* adsorbate-free Cu(111) surface, ordered monolayer of C6H6O (R-OH → RO* + ½ H2, R = phenyl), areal density 5.21 nm⁻², 2-molecule supercell: BEEF-vdW on rev-vdW-DF2 geometries (remark: this kind of calculation missed its lab check; such changes were mostly too negative) work function shift relative to the uncoated surface -0.82 eV
* adsorbate-free monoclinic HfO2(001) surface, ordered monolayer of the sulfonic acid C4H10O3S (R-SO3H → RSO3* + H*, R = butyl, H* on a surface anion), areal density 2.53 nm⁻², 2-molecule supercell: rev-vdW-DF2 (remark: this kind of calculation missed its lab check; such changes were mostly too negative; includes a rearrangement of the surface) WF shift vs. uncoated substrate (flat-band vacuum-level step) -1.44 eV
* adsorbate-free Au(111) surface, ordered monolayer of the phosphonic acid C8H19O3P (R-PO(OH)2 → RPO3* + H2, R = octyl), areal density 3.43 nm⁻², 1-molecule supercell: optB88-vdW on rev-vdW-DF2 geometries (remark: this kind of calculation missed its lab check; such changes were mostly too negative; noisy by about 0.05 eV; without the herringbone reconstruction) work function shift relative to the uncoated surface -0.03 eV
* pristine TiN(100), ordered monolayer of the phosphonic acid C8H19O3P (R-PO(OH)2 → RPO3H* + ½ H2, R = octyl), areal density 3.2 nm⁻², 2-molecule supercell: r²SCAN+rVV10 on rev-vdW-DF2 geometries (remark: this kind of calculation missed its lab check; such changes were mostly too negative) work function shift relative to the uncoated surface 0.45 eV
* adsorbate-free monoclinic WO3(001) surface, ordered monolayer of the amine C12H27N (R-NH2 → RNH2*, R = dodecyl), areal density 1.84 nm⁻², 1-molecule supercell: optB88-vdW on rev-vdW-DF2 geometries (remark: this kind of calculation missed its lab check; such changes were mostly too negative) WF shift vs. uncoated substrate (flat-band vacuum-level step) -1.28 eV
* bare W(110), ordered monolayer of the phosphonic acid C10H6F17O3P (R-PO(OH)2 → RPO3H* + ½ H2, R = 1H,1H,2H,2H-perfluorodecyl), 3.54 molecules per nm², 1 per cell: rev-vdW-DF2 (remark: this kind of calculation missed its lab check; such changes were mostly too negative) work function shift relative to the uncoated surface -0.15 eV
* adsorbate-free Co(0001) surface, ordered monolayer of the phosphonic acid C4H11O3P (R-PO(OH)2 → RPO3* + H2, R = butyl), areal density 3.17 nm⁻², 1-molecule supercell: BEEF-vdW on rev-vdW-DF2 geometries (remark: this kind of calculation missed its lab check; such changes were mostly too negative) work function shift relative to the uncoated surface -1.14 eV
* β-Si3N4(0001) surface with 6.0 OH/nm² and 6.0 NH/nm², ordered monolayer of the aminosilane C16H37NSi (O-H* + R-SiMe2(NMe2) → O-SiMe2R* + HNMe2, R = dodecyl), areal density 2 nm⁻², 1-molecule supercell: rev-vdW-DF2 (remark: this kind of calculation missed its lab check; such changes were mostly too negative) WF shift vs. uncoated substrate (flat-band vacuum-level step) -1.13 eV
* bare Ru(0001), ordered monolayer of the thiol C6H6S (R-SH → RS* + ½ H2, R = phenyl), 3.97 molecules per nm², 2 per cell: r²SCAN+rVV10 on rev-vdW-DF2 geometries (remark: this kind of calculation missed its lab check; such changes were mostly too negative) work function shift relative to the uncoated surface -2.11 eV
* bare α-Al2O3(0001) slab, ordered monolayer of the phosphonic acid C18H39O3P (R-PO(OH)2 → RPO3H* + H*, R = octadecyl, H* on a surface anion), areal density 3.41 nm⁻², 2-molecule supercell: r²SCAN+rVV10 on rev-vdW-DF2 geometries (remark: this kind of calculation missed its lab check; such changes were mostly too negative; protons moved, so the layer isn't quite the equation's product; includes a rearrangement of the surface) WF shift vs. uncoated substrate (flat-band vacuum-level step) 0.03 eV
* pristine Cu2O(111), ordered monolayer of the alcohol C12H26O (R-OH → RO* + H*, R = dodecyl, H* on a surface anion), areal density 3.23 nm⁻², 1-molecule supercell: BEEF-vdW on rev-vdW-DF2 geometries (remark: this kind of calculation missed its lab check; such changes were mostly too negative; a non-stoichiometric surface may be more stable; protons moved, so the layer isn't quite the equation's product; includes a rearrangement of the surface) WF shift vs. uncoated substrate (flat-band vacuum-level step) -1.89 eV
* pristine (101) face of TiO2 in the anatase structure, ordered monolayer of the amine C4H11N (R-NH2 → RNH2*, R = butyl), areal density 2.58 nm⁻², 1-molecule supercell: rev-vdW-DF2 (remark: this kind of calculation missed its lab check; such changes were mostly too negative) WF shift vs. uncoated substrate (flat-band vacuum-level step) -1.87 eV
* adsorbate-free Mo(110) surface, ordered monolayer of the carboxylic acid C13H10O2 (R-COOH → RCOO* + ½ H2, R = biphenyl-4-yl), areal density 3.58 nm⁻², 1-molecule supercell: rev-vdW-DF2 (remark: this kind of calculation missed its lab check; such changes were mostly too negative; a carboxylate has bent over, and binds through its carbon too) work function shift relative to the uncoated surface -0.80 eV
* α-cristobalite SiO2(101) with 4.9 single silanols per nm², ordered monolayer of the silanetriol C4H12O3Si (O-H* + R-Si(OH)3 → O-Si(OH)2R* + H2O, R = butyl), 2.45 molecules per nm², 1 per cell: BEEF-vdW on rev-vdW-DF2 geometries (remark: this kind of calculation missed its lab check; such changes were mostly too negative; the silanes aren't cross-linked) WF shift vs. uncoated substrate (flat-band vacuum-level step) -0.04 eV
* adsorbate-free Ag(111) surface, ordered monolayer of the phosphonic acid C12H27O3P (R-PO(OH)2 → RPO3H* + ½ H2, R = dodecyl), areal density 3.47 nm⁻², 1-molecule supercell: optB88-vdW on rev-vdW-DF2 geometries (remark: this kind of calculation missed its lab check; such changes were mostly too negative; noisy by about 0.05 eV) work function shift relative to the uncoated surface -0.57 eV
* Si(111), with one H on each top Si atom, ordered monolayer of the alkyne C20H38 (Si-H* + R-C≡CH → Si-CH=CHR*, R = octadecyl), 5.21 molecules per nm², 2 per cell: rev-vdW-DF2 (remark: this kind of calculation missed its lab check; such changes were mostly too negative) WF shift vs. uncoated substrate (flat-band vacuum-level step) -1.14 eV